First-principles data

According to PBEsol, zinc(II) sulfide [No. 194] has an energy relative to the zinc blende structure of 293.8 meV/atom.